Compound  Symmetry  System  Functional  Remark  Calculated band gap [eV]  expt.
tetragonal NbRu  -  +1.2% [110]/[001] shear strain  DFT-r2SCAN  -  0.00  -
monoclinic Zn7GeO8  Cm, #8  -  PW91  doubtful: the gap is so narrow that the bands may be crossed or inverted  0.11  -
monoclinic Sc4O3S3  P2/m, #10  under 4 GPa pressure  DFT-HSE06  -  0.85  -
monoclinic RuCuAl4  P21/m, #11  +3% [001] uniaxial strain, lateral dimensions fixed  DFT-PBE  -  0.00  -
rhombohedral Ga4NPAs2  R3m, #160  in the Al4NPAs2 lattice  vdW-DF-cx  -  0.00  -
cubic Laves phase CaIr2  -  -  WC  -  0.00  band gap = 0 eV (C15, a metal, no gap)
rhombohedral SrZrPd2P2  R3m, #160  -  vdW-DF  -  0.00  -
trigonal CaTiO2Te  P3m1, #156  +4.5% [0001]/[1-100] shear strain  BLYP  -  0.00  -
ScAlN2  P3m1  -  rSCAN  -  3.62  -
CaF2-type CoSi2  -  -3% (001) biaxial strain, out-of-plane dimension fixed  vdW-DF  -  0.00  -
InB3N4  C2/m  -  rev-vdW-DF2  -  0.00  -
orthorhombic MgHf2O5  Cmcm, #63  uniaxially strained by -1.6% along [010]  LAK  -  5.62  -
monoclinic PbSi5N8  Pm, #6  in the GeSi5N8 lattice  GFN1-xTB (tight binding)  -  2.48  -
L21 ScAg2In  -  -  DFT-PBE  -  0.00  -
tetragonal ordered Hf0.5Zr0.5GeO4  I-4, #82  uniaxially strained by -0.5% along [110]  DFT-PBE  -  3.91  -
rhombohedral ordered Hg0.5Zn0.5Te  R3m, #160  +2% (11-20) biaxial strain, out-of-plane dimension fixed  DFT-PBEsol  -  0.00  -
monoclinic ScGaAl2O6  Cm, #8  -  DFT-r2SCAN  -  4.64  -
tetragonal YInAlN3  I4mm, #107  under 5 GPa pressure  PBE0@PBE  -  2.90  -
trigonal ordered WS1.5Se0.5  P3m1, #156  +1% (0001) biaxial strain, out-of-plane dimension fixed  GW (G₀W₀@PBE)  doubtful  1.25  -
alpha-LiGaO2  -  -  DFT-PBEsol  -  3.80  LiGaO2 (orthorhombic, Pna21): band gap = 5.6 eV
hexagonal ordered Sn0.25Ge0.75  P63mc, #186  +0.5% (0001) biaxial strain  DFT-r2SCAN  -  0.00  -
orthorhombic ordered Si0.5Ge0.5  Ama2, #40  +2% [010] uniaxial strain, lateral dimensions fixed  DFT-PBE  -  0.34  Si0.5Ge0.5 (alloy, amorphous): optical gap = 1.45 eV (film, hydrogenated a-Si,Ge:H, about 50 at.% Ge, glow discharge, Tauc plot)
YSc4N5  C2/m  -4.5% biaxial strain in the (010) plane  DFT-PBE  -  0.00  -
tetragonal MgLaAlO4  I4mm, #107  -  DFT-PBEsol  -  2.37  -
monoclinic ordered Hg0.5Zn0.5S  P2, #3  -  HSE06@PBE  -  1.23  -
Pt3NiSi4  Pmc21  -  r²SCAN+rVV10  -  0.00  -
orthorhombic LiGaAsCl  I212121, #24  -  DFT-HSE06  -  1.91  -
tetragonal BaPbZr2O6  P4/mmm, #123  -  PBE0@PBE  -  5.56  -
tetragonal Sr3HfSn2O9  P4/mmm, #123  -  DFT-r2SCAN  -  2.74  -
orthorhombic Ga2B4N3P3  Amm2, #38  -  PBE+D3(BJ)  -  0.68  -
orthorhombic ordered Ga0.25Al0.75As  Amm2, #38  -2.4% (100) biaxial strain  GW (G₀W₀@PBE)  -  1.66  unstrained Ga0.25Al0.75As (alloy, F-43m): band gap = 2.0 eV (300 K, indirect, Schottky barrier photoresponse)
YScTa2O8  P2  +2% uniaxial strain along [010]  DFT-PBEsol  -  4.11  -